First-principles data

formula  space group  method  result
tetragonal GaPd2Mn  No. 139  MACE-MPA-0 (machine-learned potential)  stiffness matrix element C44 76.79 GPa; Poisson's ratio νH in the Hill approximation 0.361; longitudinal acoustic velocity (polycrystalline average) 4.636 km s⁻¹; vt (polycrystal) 2.163 km s⁻¹; Debye temperature from elastic constants 294.4 K
tetragonal Mn2YC2  No. 139  MACE-MPA-0 (machine-learned potential)  stiffness matrix element C44 44.78 GPa; Poisson's ratio νH in the Hill approximation 0.330; longitudinal acoustic velocity (polycrystalline average) 6.119 km s⁻¹; vt (polycrystal) 3.084 km s⁻¹; Debye temperature from elastic constants 454.9 K
NaAgZn2F6  P4/mmm  PET-MAD-S 1.6 (machine-learned potential)  stiffness matrix element C44 23.99 GPa; Poisson's ratio νH in the Hill approximation 0.342; longitudinal acoustic velocity (polycrystalline average) 5.162 km s⁻¹; vt (polycrystal) 2.529 km s⁻¹; Debye temperature from elastic constants 363.5 K
tetragonal Al2Co5Fe  No. 139  MACE-MPA-0 (machine-learned potential)  stiffness matrix element C44 135.4 GPa; Poisson's ratio νH in the Hill approximation 0.288; longitudinal acoustic velocity (polycrystalline average) 6.582 km s⁻¹; vt (polycrystal) 3.592 km s⁻¹; Debye temperature from elastic constants 526.8 K
trigonal GeGaBiSe  No. 156  PET-OMat-S+D3(BJ) (machine-learned potential)  stiffness matrix element C44 15.29 GPa; Poisson's ratio νH in the Hill approximation 0.273
trigonal Zn3Mg3S2Se4  No. 156  PET-MAD-S 1.6 (machine-learned potential)  stiffness matrix element C44 18.69 GPa; Poisson's ratio νH in the Hill approximation 0.322; longitudinal acoustic velocity (polycrystalline average) 4.773 km s⁻¹; vt (polycrystal) 2.445 km s⁻¹; Debye temperature from elastic constants 285.3 K
tetragonal Au3CoTi4  No. 123  MACE-MPA-0 (machine-learned potential)  stiffness matrix element C44 49.94 GPa; Poisson's ratio νH in the Hill approximation 0.387; longitudinal acoustic velocity (polycrystalline average) 4.033 km s⁻¹; vt (polycrystal) 1.732 km s⁻¹; Debye temperature from elastic constants 230.8 K
SrTl2P2  P63/mmc  DFT (PBEsol)  stiffness matrix element C44 25.86 GPa; Poisson's ratio νH in the Hill approximation 0.248; longitudinal acoustic velocity (polycrystalline average) 3.550 km s⁻¹; vt (polycrystal) 2.056 km s⁻¹; Debye temperature from elastic constants 226.2 K
tetragonal Ga6CoCa  No. 123  MACE-MPA-0 (machine-learned potential)  stiffness matrix element C44 31.62 GPa; Poisson's ratio νH in the Hill approximation 0.284; longitudinal acoustic velocity (polycrystalline average) 4.228 km s⁻¹; vt (polycrystal) 2.322 km s⁻¹; Debye temperature from elastic constants 292.1 K
Y3RuGa3Ge2  P-62m  PET-MAD-S 1.6 (machine-learned potential)  stiffness matrix element C44 72.79 GPa; Poisson's ratio νH in the Hill approximation 0.227; longitudinal acoustic velocity (polycrystalline average) 4.792 km s⁻¹; vt (polycrystal) 2.848 km s⁻¹; Debye temperature from elastic constants 347.8 K
tetragonal InCuAg2S4  No. 121  PET-OMat-S (machine-learned potential)  stiffness matrix element C44 20.33 GPa; Poisson's ratio νH in the Hill approximation 0.400; longitudinal acoustic velocity (polycrystalline average) 4.041 km s⁻¹; vt (polycrystal) 1.651 km s⁻¹; Debye temperature from elastic constants 197.2 K
langasite-type Ca3Al3Si2NbO14  -  MACE-MPA-0 (machine-learned potential)  stiffness matrix element C44 39.65 GPa; Poisson's ratio νH in the Hill approximation 0.319; longitudinal acoustic velocity (polycrystalline average) 6.847 km s⁻¹; vt (polycrystal) 3.533 km s⁻¹; Debye temperature from elastic constants 509.4 K